compound; case; theory; remark; result
reaction Al(N(CH3)3)* → Al* + N(CH3)3* on Rh(111) precovered with 11.9 AlF per nm²; supercell area of 1.01 nm²; harmonic transition-state theory on r²SCAN+rVV10//rev-vdW-DF2; "the same calculation in rev-vdW-DF2 missed its lab check on clean surfaces' barriers; the layer rearranges into a higher form than its reference, and a lower one may exist; the search may have missed a lower arrangement of the layer; only an estimate, as no saddle converged; the slab's lower magnetic state isn't used"; "base-10 logarithm of the forward reaction rate constant in s⁻¹ at 200 °C 9.7; base-10 logarithm of the forward reaction rate constant in s⁻¹ at 300 °C 10.4; base-10 logarithm of the forward reaction rate constant in s⁻¹ at 400 °C 10.9; 300 °C reverse rate constant per site at unit coverages, log10(k/s⁻¹) 10.6"
the reaction CHCHCHC* → CCHCHC* + H* on Ru(10-11); -; harmonic transition-state theory on r²SCAN+rVV10//rev-vdW-DF2; the same calculation in rev-vdW-DF2 missed its lab check on barriers; "base-10 logarithm of the forward reaction rate constant in s⁻¹ at 200 °C 9.3; base-10 logarithm of the forward reaction rate constant in s⁻¹ at 300 °C 10.1; base-10 logarithm of the forward reaction rate constant in s⁻¹ at 400 °C 10.6; 300 °C reverse rate constant per site at unit coverages, log10(k/s⁻¹) 4.7"
*CH3C(C)N → *CH3CC + *N over Mo(321); -; harmonic transition-state theory on r²SCAN+rVV10//rev-vdW-DF2; the same calculation in rev-vdW-DF2 missed its lab check on barriers; "base-10 logarithm of the forward reaction rate constant in s⁻¹ at 200 °C 3.5; base-10 logarithm of the forward reaction rate constant in s⁻¹ at 300 °C 5.1; base-10 logarithm of the forward reaction rate constant in s⁻¹ at 400 °C 6.3; 300 °C reverse rate constant per site at unit coverages, log10(k/s⁻¹) -3.8"
the reaction Ir(CH2CHCH2)* + O* → Ir* + CH2CH(CH2)O* on Ir(211); -; harmonic transition-state theory on optB88-vdW//rev-vdW-DF2; "the same calculation in rev-vdW-DF2 missed its lab check on barriers; the saddle is only one stage's, and another may be higher; DFT didn't follow the whole path"; "200 °C forward rate constant per site at unit coverages, log10(k/s⁻¹) -13.0; 300 °C forward rate constant per site at unit coverages, log10(k/s⁻¹) -8.5; 400 °C forward rate constant per site at unit coverages, log10(k/s⁻¹) -5.4; 300 °C reverse rate constant per site at unit coverages, log10(k/s⁻¹) 3.5"